Computed values

Calculations on an O atom (bonded to 2 In and 2 Ga at 1.91 to 2.33 Å) in non-crystalline In-Ga oxide of metal composition In:Ga = 1:5 (defect-free quenched configuration #5) with r2SCAN (remark: such values missed their lab check; a learned potential made the glass) yield a quadrupole coupling C_Q of ¹⁷O of 2.74 MHz and a field-gradient asymmetry η of 0.49.
Calculations on an O atom (bonded to 4 Zn; 3.10 Å from the defect) at interstitial H (charge +1; as a hydroxyl; nearest metals Zn at 2.4 Å, Zn at 2.5 Å, Zn at 2.6 Å, Zn at 2.7 Å and In at 2.7 Å) in non-crystalline In-Zn oxide of metal composition In:Zn = 1:2 with LAK on r²SCAN geometries (remark: such values missed their lab check; a learned potential made the glass) yield a quadrupole coupling C_Q of ¹⁷O of 0.92 MHz.
With r2SCAN, we obtain for an O atom (neighbours In at 2.02 Å (which has 5 O), In at 2.03 Å (6 O), Zn at 2.09 Å (5 O); 3.99 Å from the defect) at an O vacancy (charge +2; the missing O was bonded to 4 In; nearest metals In at 2.0 Å, In at 2.6 Å, In at 2.6 Å, In at 2.7 Å and In at 3.6 Å) in amorphous In-Ga-Zn-O (In:Ga:Zn = 4:1:1) (remark: such values missed their lab check; a learned potential made the glass; includes a lasting rearrangement of the glass; the sign means little, as η is near 1) a quadrupole coupling C_Q of ¹⁷O of -3.78 MHz and a field-gradient asymmetry η of 0.98.
Calculations on an O atom (bonded to 1 In, 1 Ga and 2 Zn; 3.71 Å from the defect) at interstitial H (charge -1; as a hydroxyl; nearest metals Ga at 2.4 Å, Ga at 2.5 Å, In at 2.6 Å, In at 2.7 Å and Zn at 3.2 Å) in amorphous In-Ga-Zn oxide (In:Ga:Zn = 3:1:2) with LAK on r²SCAN geometries (remark: such values missed their lab check; a learned potential made the glass; it may ionize in a larger cell; metals trap two of the electrons, and in HSE06 such forms are almost never as stable as charge +1) yield a quadrupole coupling C_Q of ¹⁷O of -1.97 MHz.
Calculations on an O atom (bonded to 4 In; 3.87 Å from the defect) at an O vacancy (charge +2; the missing O was bonded to 2 In, 1 Ga and 1 Zn; nearest metals In at 2.0 Å, Zn at 2.0 Å, In at 2.4 Å, Ga at 2.6 Å and Ga at 3.6 Å) in amorphous In-Ga-Zn-O (In:Ga:Zn = 2:3:1) with HSE06 on r²SCAN geometries (remark: such values missed their lab check; a learned potential made the glass; the sign means little, as η is near 1) yield a quadrupole coupling C_Q of ¹⁷O of -1.92 MHz.
With LAK on r²SCAN geometries, we obtain for an O atom (bonded to 3 In and 1 Zn; 3.11 Å from the defect) at an O vacancy (charge 0; the missing O was bonded to 2 In and 1 Ga; nearest metals In at 1.7 Å, Ga at 1.8 Å, In at 2.6 Å, Zn at 3.7 Å and Ga at 3.8 Å) in amorphous In-Ga-Zn-O (In:Ga:Zn = 10:1:1) (remark: such values missed their lab check; a learned potential made the glass; the sign means little, as η is near 1) a quadrupole coupling C_Q of ¹⁷O of 2.57 MHz.
Calculations on an O atom (bonded to 3 In and 1 Zn; 3.00 Å from the defect) at an O vacancy (charge 0; the missing O was bonded to 3 In; nearest metals In at 2.0 Å, In at 2.3 Å, In at 2.6 Å, Zn at 3.2 Å and Zn at 3.3 Å) in non-crystalline In-Zn oxide of metal composition In:Zn = 1:1 with HSE06 on r²SCAN geometries (remark: such values missed their lab check; a learned potential made the glass; it may ionize in a larger cell) yield a quadrupole coupling C_Q of ¹⁷O of -2.90 MHz.
With LAK on r²SCAN geometries, we obtain for an O atom (bonded to 2 Ga and 1 Zn; 3.02 Å from the defect) (the lower in coupling of 2 such) at an O vacancy holding two H (charge 0; as two H on metals; the missing O was bonded to 2 Ga and 1 Zn; nearest metals Ga at 1.8 Å, Ga at 2.1 Å, Zn at 2.1 Å, Ga at 3.5 Å and Zn at 3.7 Å) in non-crystalline Ga-Zn oxide of metal composition Ga:Zn = 1:1 (remark: such values missed their lab check; a learned potential made the glass) a quadrupole coupling C_Q of ¹⁷O of 4.11 MHz.
With LAK on r²SCAN geometries, we obtain for an O atom (bonded to 2 Ga and 1 Zn; 3.47 Å from the defect) at an O vacancy holding two H (charge +2; as one H on metal and a hydroxyl; the missing O was bonded to 2 In and 2 Zn; nearest metals In at 2.1 Å, In at 2.1 Å, Zn at 2.2 Å, Zn at 2.5 Å and Ga at 3.4 Å) in amorphous InGaZnO4 (cooled at 3 K/ps) (remark: such values missed their lab check; a learned potential made the glass) a quadrupole coupling C_Q of ¹⁷O of 4.45 MHz.
Calculations on an O atom (bonded to 2 In, 1 Ga and 1 Zn; 2.64 Å from the defect) at an O vacancy with one H 3.6 Å away (charge -1; as H on metal; the missing O was bonded to 2 In and 1 Zn; the metals nearest to the vacant site are In at 1.6 Å, In at 2.1 Å, In at 2.2 Å, Zn at 2.6 Å and Zn at 3.1 Å) in amorphous In-Ga-Zn-O (In:Ga:Zn = 3:1:1) with LAK on r²SCAN geometries (remark: such values missed their lab check; a learned potential made the glass; it may ionize in a larger cell; metals trap two of the electrons, and in HSE06 such forms are almost never as stable as charge +1) yield a quadrupole coupling C_Q of ¹⁷O of -0.60 MHz.
With r2SCAN, we obtain for an O atom (bonded to 1 Ga and 3 Zn; to 1 Ga and 2 Zn without the defect; 3.43 Å from the defect) at an O vacancy (charge 0; the missing O was bonded to 4 Zn; nearest metals Zn at 1.7 Å, Zn at 1.8 Å, Zn at 2.0 Å, Zn at 3.1 Å and Zn at 3.3 Å) in non-crystalline Ga-Zn oxide of metal composition Ga:Zn = 1:2 (remark: such values missed their lab check; a learned potential made the glass; the sign means little, as η is near 1) a quadrupole coupling C_Q of ¹⁷O of -4.32 MHz and a field-gradient asymmetry η of 0.90.
Calculations on an O atom (bonded to 1 Ga and 3 Zn; 3.29 Å from the defect) at an O vacancy (charge +2; the missing O was bonded to 1 Ga and 2 Zn; nearest metals Zn at 2.0 Å, Zn at 2.7 Å, Ga at 2.7 Å, Zn at 2.8 Å and Zn at 3.0 Å) in non-crystalline Ga-Zn oxide of metal composition Ga:Zn = 1:5 with HSE06 on r²SCAN geometries (remark: such values missed their lab check; a learned potential made the glass; includes a lasting rearrangement of the glass; the sign means little, as η is near 1) yield a quadrupole coupling C_Q of ¹⁷O of 2.28 MHz.
Calculations on an O atom (bonded to 3 Ga; 2.77 Å from the defect) at interstitial H (charge +1; as a hydroxyl; nearest metals Ga at 2.3 Å, Ga at 2.6 Å, Ga at 2.7 Å, Ga at 2.7 Å and Ga at 2.9 Å) in amorphous form of Ga₂O₃ with HSE06 on r²SCAN geometries (remark: such values missed their lab check; a learned potential made the glass) yield a quadrupole coupling C_Q of ¹⁷O of 5.26 MHz.
Calculations on an O atom (bonded to 2 In and 2 Zn; to 1 In and 2 Zn without the defect; 3.92 Å from the defect) at an O vacancy (charge +2; the missing O was bonded to 4 In; nearest metals In at 1.8 Å, In at 2.4 Å, In at 2.9 Å, In at 3.0 Å and Zn at 3.2 Å) in non-crystalline In-Zn oxide of metal composition In:Zn = 5:1 with LAK on r²SCAN geometries (remark: such values missed their lab check; a learned potential made the glass) yield a quadrupole coupling C_Q of ¹⁷O of -1.94 MHz.
Calculations on an O atom (bonded to 1 In, 1 Ga and 1 Zn at 1.82 to 2.10 Å) in amorphous In-Ga-Zn-O (In:Ga:Zn = 1:1:2) (defect-free quenched configuration #7) with HSE06 on r²SCAN geometries (remark: such values missed their lab check; a learned potential made the glass) yield a quadrupole coupling C_Q of ¹⁷O of 4.59 MHz.
Calculations on an O atom (bonded to 1 In, 1 Ga and 1 Zn; 2.73 Å from the defect) at an O vacancy (charge 0; the missing O was bonded to 1 In, 1 Ga and 1 Zn; nearest metals Ga at 1.7 Å, Zn at 1.8 Å, Zn at 2.6 Å, In at 2.9 Å and Ga at 3.7 Å) in amorphous In-Ga-Zn-O (In:Ga:Zn = 2:1:2) with r2SCAN (remark: such values missed their lab check; a learned potential made the glass) yield a quadrupole coupling C_Q of ¹⁷O of 5.49 MHz and a field-gradient asymmetry η of 0.49.
Calculations on an O atom (bonded to 2 In and 2 Zn; 3.09 Å from the defect) at interstitial H (charge -1; as a hydroxyl; nearest metals In at 2.3 Å, Zn at 2.5 Å, In at 2.5 Å, In at 2.7 Å and Zn at 3.0 Å) in amorphous In-Ga-Zn-O (In:Ga:Zn = 5:1:3) with HSE06 on r²SCAN geometries (remark: such values missed their lab check; a learned potential made the glass; metals trap two of the electrons, and in HSE06 such forms are almost never as stable as charge +1; includes a lasting rearrangement of the glass) yield a quadrupole coupling C_Q of ¹⁷O of -1.33 MHz.
With LAK on r²SCAN geometries, we obtain for an O atom (bonded to 3 In; 2.97 Å from the defect) at an O vacancy holding one H (charge +1; as H on metal; the missing O was bonded to 3 In; nearest metals In at 2.2 Å, In at 2.5 Å, In at 2.6 Å, In at 2.8 Å and Ga at 3.0 Å) in amorphous In-Ga oxide (In:Ga = 3:1) (remark: such values missed their lab check; a learned potential made the glass) a quadrupole coupling C_Q of ¹⁷O of 4.65 MHz.
Calculations on an O atom (bonded to 3 Ga at 1.86 to 1.92 Å) in amorphous In-Ga-Zn oxide (In:Ga:Zn = 1:2:1) (defect-free, quenched sample 6) with HSE06 on r²SCAN geometries (remark: such values missed their lab check; a learned potential made the glass) yield a quadrupole coupling C_Q of ¹⁷O of 6.33 MHz.
Calculations on an O atom (bonded to 1 In, 1 Ga and 1 Zn; 2.50 Å from the defect) at interstitial H (charge +1; as a hydroxyl; nearest metals Zn at 2.5 Å, Zn at 2.5 Å, Zn at 2.6 Å, Ga at 3.1 Å and In at 3.6 Å) in amorphous In-Ga-Zn-O (In:Ga:Zn = 1:3:6) with LAK on r²SCAN geometries (remark: such values missed their lab check; a learned potential made the glass; includes a lasting rearrangement of the glass; the sign means little, as η is near 1) yield a quadrupole coupling C_Q of ¹⁷O of -2.48 MHz.
With r2SCAN, we obtain for an O atom (bonded to 1 In and 3 Zn; 3.06 Å from the defect) at interstitial H (charge -1; as H on metal; nearest metals Zn at 1.6 Å, Zn at 1.8 Å, Zn at 2.9 Å, In at 2.9 Å and In at 3.1 Å) in non-crystalline In-Zn oxide of metal composition In:Zn = 2:1 (remark: such values missed their lab check; a learned potential made the glass; usually not the lowest form at this charge; the sign means little, as η is near 1) a quadrupole coupling C_Q of ¹⁷O of -2.46 MHz and a field-gradient asymmetry η of 0.95.
Calculations on an O atom (bonded to 2 In and 1 Ga; 3.25 Å from the defect) at an O vacancy (charge +2; the missing O was bonded to 1 In, 2 Ga and 1 Zn; nearest metals In at 2.1 Å, Zn at 2.3 Å, Ga at 2.4 Å, Ga at 2.4 Å and In at 2.8 Å) in amorphous In-Ga-Zn-O (In:Ga:Zn = 1:3:2) with r2SCAN (remark: such values missed their lab check; a learned potential made the glass) yield a quadrupole coupling C_Q of ¹⁷O of 4.29 MHz and a field-gradient asymmetry η of 0.37.
Calculations on an O atom (of a hydroxyl; neighbours Ga at 1.89 Å (which has 4 O), Ga at 1.89 Å (4 O); H at 0.973 Å; 0.97 Å from the defect) at interstitial H (charge +1; as a hydroxyl; nearest metals Ga at 2.4 Å, Ga at 2.4 Å, Ga at 2.8 Å, Ga at 3.0 Å and Ga at 3.1 Å) in non-crystalline Ga-Zn oxide of metal composition Ga:Zn = 5:1 with HSE06 on r²SCAN geometries (remark: such values missed their lab check; a learned potential made the glass) yield a quadrupole coupling C_Q of ¹⁷O of 8.09 MHz and a field-gradient asymmetry η of 0.56.
Calculations on an O atom (bonded to 2 In and 1 Ga; 2.71 Å from the defect) at an O vacancy holding one H (charge +1; as H on metal; the missing O was bonded to 3 In and 1 Ga; nearest metals In at 2.0 Å, In at 2.1 Å, Ga at 2.4 Å, In at 2.6 Å and In at 3.8 Å) in non-crystalline In-Ga oxide of metal composition In:Ga = 1:1 with HSE06 on r²SCAN geometries (remark: such values missed their lab check; a learned potential made the glass) yield a quadrupole coupling C_Q of ¹⁷O of 5.66 MHz.
Calculations on an O atom (bonded to 2 In and 1 Zn; 3.64 Å from the defect) at interstitial H (charge +1; as a hydroxyl; nearest metals Zn at 2.3 Å, Zn at 2.4 Å, Zn at 2.8 Å, Zn at 2.8 Å and Zn at 2.8 Å) in non-crystalline In-Zn oxide of metal composition In:Zn = 1:5 with LAK on r²SCAN geometries (remark: such values missed their lab check; a learned potential made the glass) yield a quadrupole coupling C_Q of ¹⁷O of 5.27 MHz.
Calculations on an O atom (bonded to 4 Zn; 3.76 Å from the defect) at an O vacancy holding one H (charge -1; as H on metal; the missing O was bonded to 1 In and 3 Zn; nearest metals In at 1.7 Å, Zn at 1.9 Å, Zn at 2.0 Å, Zn at 2.2 Å and Zn at 3.1 Å) in non-crystalline In-Zn oxide of metal composition In:Zn = 1:3 with LAK on r²SCAN geometries (remark: such values missed their lab check; a learned potential made the glass; it may ionize in a larger cell; metals trap two of the electrons, and in HSE06 such forms are almost never as stable as charge +1) yield a quadrupole coupling C_Q of ¹⁷O of 3.71 MHz.
With HSE06 on r²SCAN geometries, we obtain for an O atom (bonded to 3 In and 1 Ga; 2.84 Å from the defect) at interstitial H (charge -1; as a hydroxyl; nearest metals Ga at 2.4 Å, In at 2.5 Å, In at 2.8 Å, In at 3.0 Å and In at 3.6 Å) in amorphous In-Ga-Zn-O (In:Ga:Zn = 3:2:1) (remark: such values missed their lab check; a learned potential made the glass; it may ionize in a larger cell; metals trap two of the electrons, and in HSE06 such forms are almost never as stable as charge +1; the sign means little, as η is near 1) a quadrupole coupling C_Q of ¹⁷O of 2.23 MHz.
With HSE06 on r²SCAN geometries, we obtain for an O atom (bonded to 3 In and 1 Ga; 3.28 Å from the defect) at an O vacancy with one H 2.6 Å away (charge -1; as H on metal; the missing O was bonded to 3 In; the metals nearest to the vacant site are In at 1.7 Å, In at 1.8 Å, In at 2.3 Å, In at 3.1 Å and Ga at 3.4 Å) in amorphous In-Ga-Zn-O (In:Ga:Zn = 2:1:1) (remark: such values missed their lab check; a learned potential made the glass; it may ionize in a larger cell; metals trap two of the electrons, and in HSE06 such forms are almost never as stable as charge +1) a quadrupole coupling C_Q of ¹⁷O of -2.18 MHz.
Calculations on an O atom (bonded to 2 Ga and 1 Zn; 3.72 Å from the defect) at interstitial H (charge -1; as a hydroxyl; nearest metals Ga at 2.4 Å, Zn at 2.6 Å, Zn at 2.7 Å, Zn at 3.1 Å and Ga at 3.2 Å) in non-crystalline Ga-Zn oxide of metal composition Ga:Zn = 2:1 with HSE06 on r²SCAN geometries (remark: such values missed their lab check; a learned potential made the glass; metals trap two of the electrons) yield a quadrupole coupling C_Q of ¹⁷O of 5.54 MHz.
With LAK on r²SCAN geometries, we obtain for an O atom (bonded to 1 In, 1 Ga and 2 Zn; 3.73 Å from the defect) at interstitial H (charge -1; as a hydroxyl; nearest metals In at 2.3 Å, In at 2.5 Å, Zn at 2.5 Å, Zn at 2.6 Å and Zn at 2.7 Å) in amorphous In-Ga-Zn-O (In:Ga:Zn = 2:1:3) (remark: such values missed their lab check; a learned potential made the glass; metals trap two of the electrons, and in HSE06 such forms are almost never as stable as charge +1; the sign means little, as η is near 1) a quadrupole coupling C_Q of ¹⁷O of -2.22 MHz.
Calculations on an O atom (bonded to 3 In; 3.10 Å from the defect) at an O vacancy with one H 2.1 Å away (charge -1; as H on metal; the missing O was bonded to 3 In; the metals nearest to the vacant site are In at 1.6 Å, In at 1.8 Å, In at 2.1 Å, In at 3.6 Å and In at 3.8 Å) in amorphous form of In₂O₃ with HSE06 on r²SCAN geometries (remark: such values missed their lab check; a learned potential made the glass; it may ionize in a larger cell; metals trap two of the electrons, and in HSE06 such forms are almost never as stable as charge +1) yield a quadrupole coupling C_Q of ¹⁷O of 5.37 MHz.
Calculations on an O atom (bonded to 3 Ga; 2.85 Å from the defect) at an O vacancy (charge 0; the missing O was bonded to 2 Ga and 1 Zn; nearest metals Zn at 1.3 Å, Ga at 1.5 Å, Ga at 2.9 Å, Ga at 3.2 Å and Ga at 3.3 Å) in amorphous In-Ga-Zn-O (In:Ga:Zn = 1:4:1) with LAK on r²SCAN geometries (remark: such values missed their lab check; a learned potential made the glass) yield a quadrupole coupling C_Q of ¹⁷O of 5.64 MHz.